Relaxed structures from a DFT study of interstitial O near the interface of SiO2 on the polar faces of GaN

They can include metastable forms and reference structures, such as a clean host or a free molecule. Learned potentials proposed many of the starting structures, and made any amorphous part.

A periodic cell (Ga79H6N75O74Si33), relaxed in HSE06:
267
Lattice="11.4786 0 0 -0.4415 11.4701 0 0.483 -0.349 25.1699" pbc="T T T"
N 2.302 8.863 0.445
N 8.458 7.22 0.51
N 4.591 11.127 0.611
N 9.379 4.199 0.703
N 6.245 4.895 0.748
N 3.221 5.747 0.72
N 0.117 6.495 0.723
N 5.41 8.026 0.694
N 10.709 9.578 0.83
N 1.888 0.473 0.853
N 10.31 1.203 0.911
N 7.193 1.939 0.901
N 1.007 3.483 0.853
N 7.718 10.365 0.85
N 4.106 2.736 0.969
Ga 4.071 9.362 1.223
Ga 8.011 5.448 1.264
Ga 1.879 7.076 1.269
Ga 10.253 7.75 1.257
Ga 7.197 8.56 1.327
Ga 1.027 10.102 1.321
Ga 6.756 0.127 1.387
Ga 3.717 0.897 1.355
Ga 8.973 2.448 1.436
Ga 2.76 4.01 1.438
Ga 11.12 4.754 1.365
Ga 4.995 6.217 1.374
Ga 0.561 1.718 1.498
Ga 5.875 3.2 1.524
Ga 9.453 10.903 1.494
N 10.246 7.789 3.245
N 4.087 9.329 3.222
N 6.748 0.132 3.344
N 3.676 0.903 3.332
N 11.142 4.738 3.32
N 8.054 5.51 3.253
N 4.98 6.27 3.313
N 1.893 7.06 3.25
N 7.185 8.548 3.278
N 1.018 10.082 3.282
N 0.58 1.692 3.417
N 8.947 2.452 3.386
N 5.864 3.205 3.436
N 2.762 3.993 3.37
N 9.414 10.857 3.416
Ga 3.21 5.786 3.949
Ga 0.115 6.536 3.904
Ga 8.502 7.274 3.934
Ga 5.41 8.062 3.922
Ga 2.344 8.827 3.932
Ga 10.738 9.552 3.946
Ga 1.908 0.39 3.959
Ga 10.284 1.184 4.015
Ga 7.186 1.912 4.003
Ga 4.079 2.693 3.997
Ga 0.994 3.489 3.995
Ga 9.37 4.255 3.959
Ga 6.31 5.011 3.975
Ga 7.631 10.326 3.967
Ga 4.54 11.091 3.958
N 1.894 0.392 5.91
N 7.169 1.922 5.936
N 4.073 2.705 5.945
N 0.992 3.475 5.925
N 9.367 4.256 5.908
N 6.297 5.013 5.92
N 3.219 5.778 5.895
N 0.119 6.533 5.876
N 8.5 7.285 5.896
N 5.423 8.059 5.894
N 2.346 8.834 5.894
N 10.743 9.565 5.9
N 7.63 10.329 5.92
N 4.542 11.097 5.92
N 10.283 1.175 5.957
Ga 3.651 0.903 6.545
Ga 8.934 2.462 6.521
Ga 5.855 3.225 6.543
Ga 2.748 4.006 6.547
Ga 11.142 4.744 6.529
Ga 1.894 7.048 6.512
Ga 10.263 7.797 6.535
Ga 9.408 10.834 6.53
Ga 6.753 0.136 6.561
Ga 0.591 1.681 6.551
Ga 8.046 5.517 6.582
Ga 4.977 6.282 6.566
Ga 7.186 8.554 6.569
Ga 4.109 9.319 6.569
Ga 1.015 10.093 6.565
N 8.914 2.459 8.444
N 1.904 7.053 8.445
N 6.765 0.141 8.517
N 3.649 0.91 8.493
N 0.607 1.673 8.504
N 5.844 3.231 8.488
N 2.72 4.021 8.486
N 11.135 4.723 8.475
N 8.021 5.508 8.54
N 4.978 6.28 8.53
N 10.248 7.799 8.495
N 7.201 8.558 8.535
N 4.125 9.319 8.543
N 1.017 10.106 8.539
N 9.429 10.828 8.475
Ga 10.266 1.189 8.998
Ga 4.052 2.737 9.048
Ga 0.136 6.529 9.03
Ga 7.163 1.952 9.118
Ga 9.36 4.221 9.108
Ga 2.329 8.806 9.136
Ga 4.547 11.137 9.114
Ga 1.915 0.413 9.21
Ga 0.98 3.461 9.159
Ga 6.252 4.987 9.222
Ga 3.203 5.784 9.175
Ga 8.502 7.271 9.207
Ga 5.462 8.03 9.201
Ga 10.738 9.55 9.157
Ga 7.679 10.345 9.156
N 10.231 1.272 10.87
N 3.999 2.781 10.929
N 0.181 6.505 10.9
N 9.338 4.213 11.044
N 7.123 1.96 11.07
N 3.204 5.79 11.099
N 2.389 8.81 11.082
N 10.93 9.803 11.139
N 7.77 10.375 11.105
N 4.545 11.156 11.097
N 0.925 3.417 11.175
N 6.178 4.947 11.236
N 8.45 7.197 11.172
N 5.499 8.057 11.217
N 1.98 0.471 11.259
Ga 4.148 9.342 11.458
Ga 11.114 4.762 11.566
Ga 6.808 0.158 11.684
Ga 3.776 1.077 11.723
Ga 0.449 1.583 11.688
Ga 8.909 2.439 11.66
Ga 5.716 3.12 11.71
Ga 9.523 11.021 11.667
Ga 2.725 4.011 11.771
Ga 7.962 5.402 11.756
Ga 1.864 7.023 11.786
Ga 4.898 6.283 11.947
Ga 10.238 7.294 11.87
Ga 7.305 8.619 11.887
Ga 1.209 10.126 11.905
O 10.348 9.057 12.293
O 10.635 5.841 13.109
O 10.998 0.412 13.153
O 4.871 2.062 13.202
H 2.715 3.931 13.3
H 1.638 6.972 13.299
O 6.665 -0.122 13.431
O 8.967 2.021 13.427
O 8.157 5.232 13.547
O 1.562 9.833 13.641
O 7.336 8.945 13.678
O 4.773 6.369 13.774
Si 9.849 0.949 14.237
Si 9.553 5.468 14.282
Si 7.085 10.382 14.379
O 8.535 11.118 14.675
Si 4.937 2.423 14.811
O 6.045 3.621 14.904
O 3.149 8.061 14.924
Si 2.412 9.497 14.948
O 3.595 10.611 14.993
O 10.055 4.183 15.073
Si 3.919 6.655 15.114
O 9.588 6.774 15.243
O 3.48 2.907 15.318
O 2.799 5.474 15.31
O 10.591 1.644 15.492
O 0.951 3.506 15.708
O 6.156 10.294 15.716
O 5.404 1.206 15.751
Si 2.472 4.018 15.927
Si 10.881 3.158 15.995
O 7.369 5.797 16.043
Si 4.77 11.084 15.997
Si 6.769 4.276 16.198
O 1.523 9.569 16.282
Si 8.517 6.908 16.436
O 4.783 6.747 16.526
O 8.203 8.487 16.666
O 7.887 3.257 16.752
O 10.499 9.848 16.866
O 5.618 4.418 17.331
O 10.346 3.281 17.533
O 2.626 4.111 17.509
Si 0.499 9.577 17.501
Si 9.026 9.619 17.501
O 4.274 10.791 17.506
O 8.119 10.944 17.706
Si 5.269 5.918 17.855
O 9.118 6.425 17.858
Si 8.807 3.167 18.091
O 0.544 8.153 18.297
O 0.918 10.779 18.521
O 6.605 6.415 18.679
O 8.558 1.789 18.871
Si 2.752 4.853 18.917
O 4.061 5.814 18.916
Si 4.892 -0.206 19.041
Si 8.017 0.28 19.02
O 9.383 9.166 19.02
O 8.352 4.342 19.119
Si 8.135 5.95 19.061
O 6.432 0.233 19.188
O 1.461 5.782 19.205
O 4.008 1.131 19.293
Si 0.994 7.281 19.59
O 2.918 3.635 19.943
Si 1.204 -0.155 20.048
O 4.03 10.017 20.012
O 1.656 1.383 20.27
Si 3.135 2.08 20.283
O 2.266 8.022 20.25
O 8.602 6.616 20.446
Si 9.45 10.08 20.363
O 8.164 11.046 20.359
O 10.707 11.084 20.469
O 11.232 7.112 20.639
Si 2.869 9.353 20.942
O 1.685 10.446 21.042
Si 9.774 7.347 21.291
O 9.506 8.934 21.481
O 3.955 2.185 21.668
O 5.353 0.046 22.347
O 3.242 8.92 22.468
Si 4.83 1.482 22.808
O 9.649 6.749 22.816
O 5.732 8.965 23.418
O 4.932 4.5 23.501
O 11.062 4.606 23.549
O 1.13 7.651 23.525
O 9.792 2.242 23.621
O 6.035 2.254 23.574
O 8.366 4.419 23.642
O 2.337 5.05 23.566
O 1.122 1.184 23.743
O 6.975 6.573 23.661
O 7.789 -0.243 23.821
O 4.276 6.925 23.816
O 8.323 8.643 23.831
Si 2.298 8.701 23.788
Ga 5.604 10.704 23.787
O 9.909 10.659 23.84
Ga 0.773 5.901 23.934
Si 8.529 7.058 23.94
O 1.662 10.204 23.878
O 3.698 1.042 23.954
Ga 6.606 4.014 23.965
Ga 10.856 0.899 24.106
Si 9.795 3.779 24.05
Si 3.784 5.395 24.094
Si 5.739 7.566 24.096
Si 2.317 0.281 24.265
Si 8.445 10.173 24.253
H 7.647 1.555 25.047
H 1.5 3.08 25.002
H 11.137 9.35 24.985
H 4.668 2.404 25.125

A periodic cell (Ga79H6N75O74Si33), relaxed in HSE06:
267
Lattice="11.4786 0 0 -0.4415 11.4701 0 0.483 -0.349 25.1699" pbc="T T T"
N 2.277 8.839 0.422
N 8.433 7.192 0.493
N 4.561 11.1 0.594
N 9.35 4.174 0.683
N 6.219 4.868 0.734
N 3.196 5.72 0.699
N 0.089 6.469 0.698
N 5.384 7.994 0.671
N 1.857 0.449 0.828
N 0.979 3.461 0.83
N 10.678 9.554 0.808
N 7.684 10.338 0.832
N 10.277 1.183 0.893
N 7.16 1.914 0.887
N 4.075 2.712 0.959
Ga 7.983 5.421 1.249
Ga 1.852 7.048 1.24
Ga 10.224 7.724 1.233
Ga 4.045 9.332 1.201
Ga 3.685 0.872 1.335
Ga 11.089 4.727 1.344
Ga 7.166 8.531 1.303
Ga 0.997 10.079 1.296
Ga 6.724 0.103 1.372
Ga 8.937 2.425 1.419
Ga 2.728 3.985 1.425
Ga 4.966 6.188 1.358
Ga 0.53 1.696 1.472
Ga 5.845 3.174 1.516
Ga 9.419 10.88 1.47
N 8.014 5.476 3.237
N 1.859 7.027 3.219
N 10.207 7.758 3.219
N 4.053 9.301 3.198
N 6.703 0.111 3.329
N 3.636 0.877 3.312
N 11.1 4.703 3.3
N 4.943 6.239 3.298
N 7.142 8.518 3.251
N 0.98 10.057 3.258
N 0.54 1.669 3.389
N 8.902 2.429 3.367
N 5.824 3.177 3.429
N 2.721 3.963 3.358
N 9.368 10.834 3.394
Ga 1.866 0.372 3.933
Ga 3.172 5.755 3.934
Ga 0.081 6.501 3.866
Ga 8.454 7.242 3.901
Ga 5.37 8.031 3.905
Ga 2.309 8.793 3.893
Ga 10.694 9.526 3.91
Ga 7.58 10.297 3.936
Ga 4.496 11.064 3.941
Ga 10.243 1.167 3.984
Ga 7.148 1.888 4
Ga 4.04 2.665 3.987
Ga 0.954 3.458 3.985
Ga 9.328 4.225 3.953
Ga 6.271 4.982 3.969
N 0.083 6.49 5.831
N 2.307 8.793 5.849
N 1.841 0.379 5.882
N 10.231 1.16 5.921
N 7.128 1.898 5.939
N 4.029 2.674 5.937
N 0.944 3.437 5.918
N 9.316 4.223 5.907
N 6.25 4.982 5.917
N 3.175 5.742 5.88
N 8.436 7.248 5.856
N 5.372 8.025 5.878
N 10.686 9.536 5.867
N 7.558 10.296 5.886
N 4.484 11.069 5.904
Ga 6.693 0.11 6.547
Ga 3.593 0.877 6.538
Ga 8.895 2.427 6.543
Ga 5.806 3.197 6.546
Ga 2.7 3.971 6.54
Ga 11.096 4.712 6.515
Ga 1.847 7.012 6.485
Ga 10.207 7.737 6.45
Ga 7.134 8.518 6.55
Ga 4.059 9.286 6.547
Ga 0.986 10.066 6.478
Ga 9.331 10.829 6.456
Ga 0.524 1.647 6.558
Ga 7.997 5.49 6.581
Ga 4.928 6.249 6.563
N 1.853 7.016 8.417
N 10.189 7.733 8.391
N 0.978 10.07 8.435
N 9.327 10.816 8.387
N 6.692 0.118 8.503
N 3.572 0.877 8.492
N 0.515 1.63 8.521
N 8.883 2.413 8.481
N 5.787 3.208 8.495
N 2.664 3.981 8.479
N 11.084 4.699 8.456
N 7.973 5.492 8.545
N 4.923 6.247 8.53
N 7.138 8.516 8.521
N 4.059 9.285 8.523
Ga 10.673 9.523 8.824
Ga 0.079 6.507 9.001
Ga 10.2 1.104 9.088
Ga 7.11 1.929 9.118
Ga 3.993 2.703 9.053
Ga 9.314 4.202 9.107
Ga 2.254 8.777 9.101
Ga 7.605 10.308 9.123
Ga 4.476 11.1 9.094
Ga 1.821 0.352 9.196
Ga 0.914 3.432 9.154
Ga 6.209 4.965 9.237
Ga 3.145 5.747 9.165
Ga 8.472 7.263 9.21
Ga 5.39 8.005 9.196
O 10.391 9.713 10.649
N 3.928 2.732 10.949
N 0.106 6.539 10.873
N 10.156 1.089 11.007
N 9.293 4.202 11.037
N 2.248 8.802 11.037
N 7.074 1.95 11.064
N 0.842 3.426 11.142
N 3.14 5.753 11.097
N 7.587 10.329 11.057
N 4.446 11.12 11.089
N 1.841 0.361 11.214
N 8.463 7.253 11.2
N 5.378 8.037 11.224
N 6.155 4.941 11.254
Ga 4 9.32 11.489
Ga 6.691 0.153 11.634
Ga 3.631 1 11.631
Ga 11.044 4.81 11.565
Ga 0.41 1.602 11.742
Ga 8.868 2.419 11.655
Ga 5.663 3.101 11.744
Ga 1.799 7.006 11.744
Ga 2.64 3.977 11.774
Ga 7.96 5.423 11.787
Ga 7.176 8.587 11.849
Ga 9.292 10.851 11.793
Ga 4.835 6.247 11.946
Ga 10.273 7.495 11.898
N 10.737 9.411 12.077
Ga 1.125 10.06 12.06
O 10.618 5.947 13.103
O 4.923 2.151 13.247
H 2.62 3.883 13.305
H 1.594 7.06 13.268
O 6.701 -0.032 13.403
O 11.464 0.994 13.422
O 9.097 2.271 13.441
O 8.174 5.285 13.58
O 7.406 9.022 13.618
O 2.099 9.988 13.58
O 4.748 6.383 13.772
O 8.803 11.197 14.071
Si 10.049 1.213 14.18
Si 7.25 10.506 14.236
Si 9.571 5.557 14.305
Si 4.996 2.471 14.85
O 6.08 3.688 14.995
O 3.091 7.983 15.034
Si 2.638 9.521 15.022
Si 3.918 6.606 15.138
O 10.136 4.331 15.156
O 3.963 10.42 15.181
O 2.806 5.42 15.302
O 9.583 6.882 15.252
O 3.52 2.885 15.375
O 10.381 1.745 15.671
O 6.569 10.545 15.711
O 5.495 1.251 15.772
O 0.967 3.445 15.788
Si 2.487 3.98 15.962
Si 10.87 3.243 16.09
O 7.422 5.837 16.109
Si 5.088 11.134 16.07
O 1.563 9.721 16.209
Si 6.826 4.312 16.284
O 4.818 6.71 16.524
Si 8.559 6.965 16.491
O 7.949 3.298 16.841
O 8.252 8.541 16.769
O 10.542 9.901 16.893
O 5.697 4.444 17.44
O 2.676 4.147 17.534
Si 0.572 9.634 17.469
O 10.396 3.431 17.64
Si 9.092 9.667 17.595
O 4.677 10.827 17.596
O 8.202 11 17.843
Si 5.319 5.957 17.892
O 9.174 6.461 17.901
Si 8.864 3.248 18.187
O 0.637 8.188 18.232
O 1.005 10.806 18.515
O 6.646 6.504 18.703
Si 2.812 4.899 18.933
O 4.102 5.885 18.943
O 8.684 1.864 18.98
Si 5.073 -0.16 19.136
Si 8.168 6.023 19.102
O 9.502 9.213 19.096
Si 8.144 0.359 19.165
O 8.361 4.416 19.202
O 1.519 5.827 19.219
O 4.106 1.138 19.296
O 6.57 0.351 19.429
Si 1.048 7.334 19.561
Si 1.319 -0.099 20.033
O 3.029 3.683 19.951
O 4.158 10.025 20.035
O 1.734 1.453 20.203
O 2.299 8.109 20.222
Si 3.224 2.118 20.259
Si 9.586 10.125 20.442
O 8.63 6.719 20.474
O 8.317 11.107 20.481
O 10.846 11.12 20.513
O 11.277 7.154 20.603
Si 2.957 9.399 20.943
O 1.839 10.558 21.035
Si 9.842 7.389 21.311
O 9.641 8.975 21.554
O 4.002 2.198 21.666
O 5.331 0.024 22.353
O 3.26 8.919 22.471
Si 4.828 1.465 22.818
O 9.686 6.746 22.821
O 5.73 8.935 23.4
O 4.915 4.463 23.488
O 11.05 4.569 23.532
O 2.319 5.022 23.544
O 1.131 7.622 23.488
O 6.033 2.223 23.595
O 9.758 2.221 23.599
O 8.351 4.412 23.621
O 6.969 6.548 23.635
O 1.092 1.162 23.721
O 7.764 -0.269 23.804
O 4.266 6.891 23.788
O 8.311 8.616 23.809
Si 2.286 8.683 23.766
O 9.883 10.641 23.835
Ga 5.582 10.669 23.783
O 3.668 1.033 23.936
Ga 0.755 5.876 23.91
Si 8.525 7.031 23.918
O 1.635 10.181 23.851
Si 9.774 3.757 24.031
Ga 6.592 3.993 23.957
Ga 10.825 0.883 24.089
Si 3.766 5.364 24.073
Si 5.727 7.533 24.072
Si 2.29 0.261 24.239
Si 8.419 10.147 24.236
H 7.604 1.534 25.033
H 1.476 3.062 24.979
H 11.103 9.33 24.964
H 4.641 2.388 25.116

A periodic cell (Ga79H6N75O74Si33, charge -1, net moment 1 μB), relaxed in HSE06:
267
Lattice="11.4786 0 0 -0.4415 11.4701 0 0.483 -0.349 25.1699" pbc="T T T"
N 2.243 8.848 0.404
N 8.406 7.208 0.466
N 4.529 11.104 0.577
N 9.315 4.184 0.663
N 6.189 4.876 0.718
N 3.167 5.728 0.681
N 0.058 6.477 0.68
N 5.355 7.998 0.652
N 1.821 0.453 0.818
N 0.949 3.47 0.816
N 10.646 9.562 0.79
N 7.651 10.341 0.799
N 10.243 1.196 0.879
N 7.124 1.922 0.871
N 4.043 2.723 0.95
Ga 7.95 5.434 1.234
Ga 1.821 7.054 1.228
Ga 10.191 7.732 1.219
Ga 4.014 9.337 1.189
Ga 3.653 0.88 1.323
Ga 11.056 4.734 1.33
Ga 4.935 6.195 1.349
Ga 7.134 8.537 1.285
Ga 0.963 10.084 1.289
Ga 6.692 0.109 1.357
Ga 8.9 2.437 1.406
Ga 2.696 3.996 1.421
Ga 9.383 10.888 1.45
Ga 0.498 1.706 1.462
Ga 5.812 3.184 1.51
N 7.973 5.482 3.219
N 1.824 7.03 3.201
N 10.166 7.761 3.199
N 7.099 8.524 3.228
N 4.014 9.306 3.181
N 0.943 10.061 3.244
N 6.662 0.119 3.308
N 3.601 0.885 3.295
N 8.86 2.44 3.348
N 2.686 3.971 3.35
N 11.062 4.707 3.28
N 4.904 6.244 3.286
N 0.505 1.677 3.373
N 5.786 3.186 3.419
N 9.325 10.841 3.37
Ga 1.832 0.38 3.921
Ga 9.29 4.234 3.946
Ga 3.136 5.762 3.938
Ga 0.045 6.504 3.852
Ga 8.409 7.248 3.888
Ga 5.328 8.036 3.901
Ga 2.27 8.794 3.887
Ga 10.651 9.531 3.893
Ga 7.534 10.301 3.92
Ga 4.456 11.069 3.935
Ga 10.204 1.178 3.963
Ga 7.108 1.894 3.995
Ga 4.003 2.669 3.988
Ga 0.916 3.467 3.98
Ga 6.231 4.989 3.972
N 0.043 6.487 5.804
N 8.377 7.252 5.833
N 2.261 8.789 5.835
N 10.633 9.539 5.84
N 1.804 0.386 5.862
N 10.189 1.175 5.888
N 7.084 1.901 5.929
N 3.99 2.674 5.934
N 0.905 3.446 5.908
N 9.276 4.232 5.894
N 6.203 4.989 5.916
N 3.134 5.748 5.882
N 5.32 8.027 5.867
N 7.499 10.298 5.859
N 4.436 11.071 5.892
Ga 10.158 7.724 6.418
Ga 9.271 10.845 6.415
Ga 3.553 0.877 6.549
Ga 0.483 1.651 6.54
Ga 8.853 2.435 6.537
Ga 2.662 3.974 6.545
Ga 11.056 4.72 6.522
Ga 1.795 7.011 6.496
Ga 7.077 8.524 6.55
Ga 0.94 10.07 6.454
Ga 6.642 0.113 6.551
Ga 5.766 3.202 6.557
Ga 7.954 5.494 6.583
Ga 4.885 6.259 6.585
Ga 4.009 9.288 6.551
N 10.126 7.706 8.334
N 9.247 10.849 8.323
N 1.785 7.007 8.426
N 0.912 10.074 8.392
N 6.634 0.12 8.5
N 3.53 0.873 8.503
N 0.475 1.631 8.489
N 8.84 2.42 8.466
N 5.751 3.213 8.502
N 2.631 3.98 8.478
N 11.047 4.704 8.458
N 7.931 5.49 8.538
N 7.06 8.523 8.514
N 3.989 9.286 8.511
N 4.876 6.259 8.554
Ga 10.585 9.533 8.726
Ga 0.009 6.513 9.043
Ga 10.159 1.111 9.061
Ga 7.075 1.925 9.13
Ga 3.959 2.704 9.067
Ga 9.278 4.201 9.122
Ga 2.179 8.782 9.101
Ga 7.554 10.312 9.119
Ga 4.429 11.076 9.127
Ga 1.762 0.339 9.177
Ga 0.877 3.427 9.153
Ga 3.092 5.75 9.184
Ga 8.404 7.274 9.191
Ga 6.176 4.974 9.258
Ga 5.306 8.033 9.252
O 10.276 9.428 10.489
N -0.013 6.564 10.945
N 10.156 1.032 10.974
N 3.917 2.727 10.968
N 9.271 4.166 11.035
N 2.13 8.793 11.003
N 7.578 10.327 11.048
N 7.063 1.936 11.068
N 0.823 3.405 11.107
N 3.081 5.748 11.115
N 4.415 11.097 11.116
N 1.795 0.336 11.197
N 8.393 7.278 11.181
N 6.154 4.958 11.271
N 5.267 8.081 11.282
Ga 3.583 0.974 11.551
Ga 11.016 4.777 11.634
Ga 10.216 7.864 11.613
Ga 9.415 10.704 11.634
Ga 6.684 0.138 11.663
Ga 0.379 1.594 11.744
Ga 8.868 2.369 11.676
Ga 3.824 9.347 11.691
Ga 5.667 3.108 11.76
Ga 2.596 3.961 11.787
Ga 7.992 5.441 11.803
Ga 1.718 7.006 11.771
Ga 4.8 6.25 11.945
Ga 7.102 8.61 11.869
Ga 1.041 10.04 12.08
N 10.72 9.507 12.622
O 5.01 2.226 13.286
H 2.582 3.844 13.315
O 11.045 5.377 13.342
H 1.653 7.117 13.303
O 6.747 0.007 13.435
O 11.477 0.972 13.428
O 2.444 9.853 13.363
O 9.142 2.231 13.459
O 8.395 5.329 13.554
O 7.386 9.053 13.627
O 4.793 6.309 13.78
Si 10.074 1.167 14.232
Si 9.796 5.419 14.334
Si 7.275 10.529 14.287
O 8.792 11.21 14.326
Si 5.075 2.529 14.874
O 6.186 3.715 15.04
Si 2.753 9.519 14.95
O 3.299 8.029 15.074
Si 4.011 6.586 15.157
O 9.78 6.804 15.234
O 3.918 10.578 15.204
O 3.584 2.945 15.369
O 10.003 4.263 15.432
O 2.83 5.475 15.351
O 10.486 1.703 15.708
O 6.528 10.518 15.741
O 5.553 1.314 15.825
O 0.998 3.489 15.842
Si 2.527 4.01 15.969
O 1.534 9.678 16.009
O 7.555 5.797 16.13
Si 5.098 11.194 16.096
Si 10.917 3.191 16.187
Si 6.951 4.285 16.336
Si 8.726 6.91 16.445
O 4.927 6.667 16.531
O 8.375 8.492 16.694
O 8.007 3.222 16.934
O 10.602 9.928 16.892
Si 0.65 9.629 17.365
O 2.783 4.129 17.54
O 5.814 4.427 17.491
Si 9.147 9.637 17.555
O 4.668 10.852 17.613
O 10.49 3.293 17.766
O 8.249 10.963 17.845
Si 5.423 5.939 17.909
O 9.289 6.448 17.901
O 0.725 8.2 18.172
Si 8.939 3.191 18.265
O 1.165 10.795 18.391
O 6.744 6.503 18.714
Si 2.895 4.908 18.92
O 4.194 5.882 18.953
O 8.716 1.821 19.075
Si 8.269 6.017 19.09
O 9.523 9.14 19.056
Si 5.111 -0.16 19.154
Si 8.194 0.306 19.182
O 8.461 4.41 19.237
O 1.596 5.84 19.161
O 4.187 1.166 19.334
O 6.621 0.291 19.448
Si 1.107 7.337 19.509
Si 1.382 -0.104 19.901
O 3.071 3.705 19.965
O 4.187 10.027 20.049
O 1.77 1.453 20.096
Si 3.247 2.133 20.246
O 2.342 8.108 20.203
O 10.889 11.109 20.307
Si 9.655 10.081 20.374
O 8.704 6.724 20.469
O 8.367 11.028 20.486
O 11.344 7.125 20.561
Si 2.967 9.407 20.929
O 1.84 10.562 20.97
Si 9.923 7.382 21.295
O 9.79 8.978 21.527
O 3.942 2.2 21.695
O 5.305 0.034 22.345
O 3.235 8.943 22.47
Si 4.796 1.467 22.822
O 9.715 6.761 22.816
O 5.717 8.941 23.384
O 4.891 4.471 23.471
O 11.031 4.565 23.517
O 2.294 5.036 23.525
O 1.107 7.628 23.467
O 6.002 2.229 23.594
O 9.727 2.229 23.579
O 8.323 4.417 23.595
O 6.964 6.567 23.61
O 1.068 1.179 23.71
O 8.313 8.636 23.748
O 7.736 -0.256 23.78
O 4.251 6.895 23.765
Si 2.251 8.697 23.753
O 1.589 10.191 23.831
Ga 5.556 10.673 23.772
O 9.86 10.662 23.817
O 3.647 1.02 23.944
Ga 6.567 4 23.946
Ga 0.726 5.883 23.895
Si 8.522 7.053 23.885
Si 9.745 3.764 24.013
Ga 10.8 0.901 24.079
Si 3.742 5.373 24.056
Si 5.711 7.538 24.053
Si 2.256 0.265 24.232
Si 8.395 10.161 24.205
H 11.075 9.337 24.946
H 7.565 1.544 25.017
H 1.449 3.071 24.965
H 4.611 2.403 25.107
